Simulation summary

compound; symmetry; case; theory; remark; result; lab value
orthorhombic VSe; Cmcm, no. 63; tantalum substitutional on vanadium, 1/16 substitution; PBEsol0; -; "calculated largest energy gap near the Fermi level 2.008 eV; calculated E_LUMO − E_HOMO 2.008 eV; total magnetic moment per cell 0.000 μ_B; maximum local spin moment 2.611 μ_B"; -
Ta2NbVO10; Amm2; neutral O vacancy (site 1 of 6), 28-atom cell; hybrid DFT (HSE06); -; "calculated largest energy gap near the Fermi level 2.247 eV; calculated E_LUMO − E_HOMO 2.247 eV; total magnetic moment per cell 2 μ_B; maximum local spin moment 0.774 μ_B"; -
monoclinic Nb2O5; C2/m, no. 12; calcium substitutional on niobium, 1/8 substitution; DD-RSH-CAM; -; "calculated largest energy gap near the Fermi level 5.347 eV; calculated E_LUMO − E_HOMO 5.347 eV; total magnetic moment per cell 1 μ_B; maximum local spin moment 0.634 μ_B"; undoped Nb2O5 (amorphous): band gap 3.4 eV
PtSe2Br2; -; neutral missing selenium atom in a sheet, cell size N_atoms = 20; hybrid DFT (HSE06); -; "calculated largest energy gap near the Fermi level 0.638 eV; calculated E_LUMO − E_HOMO 0.488 eV"; -
triclinic Cs4FeO3; P-1, no. 2; neutral oxygen self-interstitial, cell size N_atoms = 32; HSEsol; doubtful; calculated largest energy gap near the Fermi level 1.531 eV; -
triclinic NaInSb; P1, no. 1; neutral sodium self-interstitial, cell size N_atoms = 36; hybrid DFT (HSE06); -; "calculated largest energy gap near the Fermi level 0.211 eV; calculated E_LUMO − E_HOMO 0.000 eV"; -
Ge5Si3; Pm; -; HISS; -; "calculated largest energy gap near the Fermi level 1.073 eV; calculated E_LUMO − E_HOMO 1.073 eV"; -
monoclinic SnF2; -; -; DFT (r2SCAN); -; "calculated largest energy gap near the Fermi level 3.403 eV; calculated E_LUMO − E_HOMO 3.403 eV"; -